Calculated properties

We ran ωB97M-V//r²SCAN+rVV10 on an inhibitor layer of trichloro(propyl)silane (bound by Si(nPr)Cl3 + H* → SiC3H7Cl2* + HCl) on methylated amorphous SiO2 (a model of SiOCH), with 2.8 Si-CH3 and 1.4 OH per nm² (1.45 nm² cell) (remark: r2SCAN+rVV10 missed its lab check on layers' densities and losses; another form might fill its gaps; one patch of a glass that a learned potential made; the slab may have a lower form; this layer may not form) and found that its number of molecules per unit area at saturation (until sites run out or further molecules gain over 0.6 eV less than the first) is 0.7 molecules per nm². When an inhibitor layer of pinacolborane (bound by HBpin + H* → BC6H12O2* + H2) on a-Si3N4 with 4.3 NH2/nm² and 4.3 NH/nm² (1.16 nm² cell) is calculated with r²SCAN+rVV10 (remark: this method missed its lab check on layers' densities and losses; one patch of a glass that a learned potential made; the slab has a lower form), the number of molecules per unit area at saturation (until sites run out or further molecules gain over 0.5 eV less than the first) is 1.7 molecules per nm².